Calculated properties

| formula | space group | case | functional | remark | result |
|---|---|---|---|---|---|
| HfMgZn | - | (100) slab, with a thickness of about 8 Å | WC | - | work function 2.9 eV |
| Nb₂S₄Se₂W | - | P_Se defect in a sheet, 1 out of 8 | r2SCAN meta-GGA | - | lattice constant a 5.781 Å; lattice constant b 10.03 Å; height between the outermost atoms 3.400 Å; mean distance from the doped site to its 3 nearest neighbours 2.447 Å; change in area per atom -0.176 % |
| AgGaSc | - | (100) slab, ~9 Å thick ({11-20} of the parent hexagonal lattice), outermost Ag replaced by Mg | HSE06 hybrid DFT | - | work function 4.1 eV |
| MoP₂ | Cmc2₁, orthorhombic | Se_Mo defect, 1 out of 12 | HSE06 hybrid DFT | - | density of states within about 0.4 eV of the Fermi level 0.116 states/eV per atom |
| RbCaCO3F | P-6m2 | - | HSE06 hybrid DFT | - | computed smallest direct gap 6.080 eV |
| CRhTi₂ | R-3m, rhombohedral | - | DFT (PBEsol) | - | elastic Debye temperature 531.9 K |
| Cd₃S₄Te₂Zn₃ | P3m1, trigonal | neutral V_S defect (site 2 of 4), simulation box of 36 atoms | HSE12s | - | computed widest gap near the Fermi level 1.298 eV; computed gap between filled and empty levels 1.298 eV |
| Ga7Te10 | R32 | Li substituting for Ga (site 2 of 3), 1 in 14 | r2SCAN+SOC | - | computed widest gap near the Fermi level 1.169 eV; computed gap between filled and empty levels 1.169 eV |
| Au₂CaSrZn₂ | P-3m1, trigonal | (11-20)-oriented surface, thickness t = 6.8 Å | BEEF-vdW | - | work function 3.5 eV |
| CaO₈V₂Zr | I-4m2, tetragonal | Ti_V defect (site 1 of 2), 1 out of 6 | DFT (PBEsol) | - | substitution energy 1.1 eV |
| Ir2AuSi2 | I4/mmm | (101) surface, 6.9 Å film | HSE06 hybrid DFT | - | density of states within about 0.2 eV of the Fermi level 0.321 states/eV per atom |
| Ti4Ni2O | Fd-3m | N substituting for O, 1 in 4 | PBEsol+DMFT | - | largest lasting moment of a d shell in the paramagnet 0.347 μB; largest instantaneous moment of a d shell 1.660 μB |
| Sn₂SrTe₃ | Pmc2₁, orthorhombic | - | HSE06 hybrid DFT | - | formation energy -0.8 eV/atom |
| Co₁₂NbTaTi₂ | P4/mmm, tetragonal | neutral V_Co defect (next to 8 Co, 2 Ta and 2 Ti), 32-atom cell, chemical potentials of the pure elements | PET-OMat-S (machine-learned potential) | - | formation energy 1.8 eV |
| FeNb₆Ru | Pm-3, cubic | - | DFT (PBEsol) | - | density of states within about 0.4 eV of the Fermi level 0.848 states/eV per atom |
| Mo₈Ti | C2/m, monoclinic | - | r2SCAN meta-GGA | - | lattice constant a 12.97 Å; lattice constant b 4.453 Å; lattice constant c 5.230 Å; density 9.636 g/cm³; mean distance to the nearest neighbour 2.711 Å; β of the conventional cell 111.5 ° |
| AuV | P2₁/m, monoclinic | (010)-oriented surface, thickness t = 4.1 Å | r2SCAN meta-GGA | - | mean distance to the nearest neighbour 2.477 Å; distance between the film's outermost nuclei 2.915 Å; shortest distance between two atoms 2.113 Å |
| Ge₄NiPt₃Ti₄ | R3m, rhombohedral | - | HSEsol | - | computed widest gap near the Fermi level 1.256 eV; computed gap between filled and empty levels 1.256 eV |
| VNbO4 | I41/a | (001) surface, 12.6 Å film | r2SCAN+D3(BJ)-ATM | doubtful: the cells may differ in a second way, such as a distortion that only some of them made, so their differences needn't come from the stated change | surface energy 0.7 J/m2 |
| Ir3Si | I4/mcm | Ge substituting for Si, 25% Ge | r2SCAN meta-GGA | - | lattice constant a 5.254 Å; lattice constant c 8.030 Å; mean distance from the doped site to its 8 nearest neighbours 2.548 Å; change in volume per atom 1.028 % |
| Mo9NiSi6 | C2 | neutral Ni-on-Mo antisite (6-fold site), 32-atom cell, from the pure elements | PET-OMat-S (machine-learned potential) | - | formation energy -0.8 eV |
| monoclinic Co₂NiSe₄ | - | - | PET-OMat-S (machine-learned potential) | - | formation energy -0.3 eV/atom |
| AgAuMn | I4mm, tetragonal | (110)-oriented surface, thickness t = 4.7 Å | HSEsol | - | density of states within about 0.2 eV of the Fermi level 0.358 states/eV per atom; spin polarisation near the Fermi level -8.31 %; largest spin moment on one atom 4.584 μB |
| La2Y3 | R-3m | (10-11) surface, 9.3 Å film | r2SCAN meta-GGA | - | surface energy 1.0 J/m2 |